Computed values

We ran PBE0 on Ag2O3 [Fdd2] and found that its calculated band-gap energy is 2.44 eV.
When MoBr6 [R-3] (pressurized to 8 GPa) is calculated with LDA, the calculated band-gap energy is 0.00 eV.
When MnP-type WP [Pnma] (+3% biaxial strain in the (001) plane) is calculated with HSE06, the calculated band-gap energy is 0.00 eV. As measured, unstrained WP (B31, Pnma) has a band gap of 0 eV (a metal, no gap).
When HgGa4Sb4Te [R3m] (-2% uniaxial strain along [11-20]) is calculated with HSE06, the calculated band-gap energy is 0.45 eV.
We ran HSE06 on Rb2Ca2SbBi [P4mm] (lattice fixed to that of K2Ca2SbBi) and found that its calculated band-gap energy is 1.95 eV.
We ran r²SCAN+SOC on BaCdTiSe4 [P4/nbm] and found that its calculated band-gap energy is 1.90 eV.
We ran HSE06 on CsLiS [P4/nmm] and found that its calculated band-gap energy is 3.66 eV.
When RuRh3Pt4 [P4/mmm] is calculated with HSE06, the calculated band-gap energy is 0.00 eV.
We ran PBEsol on La2Ni2Sn [Immm] and found that its calculated band-gap energy is 0.00 eV.
When SrLiAs [P-6m2] is calculated with HSE06, the calculated band-gap energy is 1.21 eV.
We ran HSE06 on ordered GaP0.2As0.8 [I-4m2] (+1.6% equibiaxial strain in (001), other strain components zero) and found that its calculated band-gap energy is 1.22 eV. In the lab, unstrained GaP0.2As0.8 (alloy, F-43m) shows a band gap of 1.65 eV (300 K, direct, electroreflectance).
We ran GW (G0W0 from HSE06) on MgCuInTe2S [Cm] and found that its calculated band-gap energy is 0.82 eV.
We ran HSE06 on SnPtTe4 [P2/m] and found that its calculated band-gap energy is 0.00 eV.
We ran HSE06+D3(BJ) on HfSn2S6 [R-3] and found that its calculated band-gap energy is 1.39 eV.
When Al2Se3 [Cc] (+1% biaxial strain in the (001) plane) is calculated with HSE06, the calculated band-gap energy is 2.89 eV. Measurements on unstrained Al2Se3 (α, monoclinic, Cc) find a band gap of 3.1 eV.
When Au2Zn [Cmc21] is calculated with HISS, the calculated band-gap energy is 0.00 eV.
When CoSnF6 [R-3] is calculated with r²SCAN+rVV10, the calculated band-gap energy is 1.89 eV.
When Pt2CdGa [P4/mmm] is calculated with HSE06, the calculated band-gap energy is 0.00 eV.
We ran HSE12s on ordered CuIn0.5Ga0.5 [P4/mmm] (lattice fixed to that of Ir2InGa) and found that its calculated band-gap energy is 0.00 eV.
We ran r²SCAN+D3(BJ) on ZrTiSb2O [C2/m] and found that its calculated band-gap energy is 0.00 eV.
When LiZrRhSn [F-43m] (ε_biax = -2.25% in the (001) plane) is calculated with TPSSh, the calculated band-gap energy is 1.74 eV.
We ran r2SCAN on Rb2ZrBr6 [Fm-3m] and found that its calculated band-gap energy is 3.09 eV.
We ran r²SCAN0 on ordered GeSe0.5Te0.5 [R3m] (+3% axial strain along [1-100] at fixed cross-section) and found that its calculated band-gap energy is 1.17 eV.
We ran HSE06 on CoSnCl5F [P1] (pressurized to 0.5 GPa) and found that its calculated band-gap energy is 3.46 eV.